crystal & symmetry & theory & remark & energy of mixing ΔE_mix (reference states: KLiTa2O6 and KNaTa2O6, both in space group Pmm2) [meV/atom] \\
\hline
Ta4LiNaK2O12 & Amm2, no. 38 & PW91 & doubtful: it includes the strain energy of another functional's geometry & 2.563 \\